First-principles data

crystal  theory  remark  log10 of an upper bound on the rate constant in s⁻¹ at 300 °C, in 100 Pa of N2
gas-phase reaction MoCp2Cl2 → MoCp2Cl + Cl  a collision-limit estimate on ωB97M(2)//PBE0-D3(BJ) with Lindemann falloff  not checked against measurements  -9.3
gas-phase reaction CH3NH2 → CH2NH2 + H  a collision-limit estimate on r2SCAN-D4//PBE0-D3(BJ) with Lindemann falloff  not checked against measurements  -17.6
gas-phase reaction Nb((CH3)3CN)(N(CH3)2)3 → Nb(CH3C(CH3)N)(N(CH3)2)3 + CH3  a collision-limit estimate on PBE0-D3(BJ) with Lindemann falloff  not checked against measurements  -4.6
gas-phase reaction NHNH → NHN + H  a collision-limit estimate on ωB97M(2)//PBE0-D3(BJ) with Lindemann falloff  not checked against measurements  -13.4
gas-phase reaction PtCl2(CO)2 → PtCl2(CO) + CO  a collision-limit estimate on ωB97M-V//PBE0-D3(BJ) with Lindemann falloff  not checked against measurements  0.8
the gas-phase reaction Al(CH3)Cl2 → AlCl2 + CH3  a collision-limit estimate on r2SCAN-D4//PBE0-D3(BJ) with Lindemann falloff  not checked against measurements  -12.1
gas-phase reaction PhMe → cyclo[C(CH2)CHCHCHCHCH] + H  a collision-limit estimate on CCSD(T)//PBE0-D3(BJ) with Lindemann falloff  not checked against measurements  -18.1
gas-phase reaction NbOCl3 → NbOCl2 + Cl  a collision-limit estimate on ωB97M-V//PBE0-D3(BJ) with Lindemann falloff  not checked against measurements  -22.4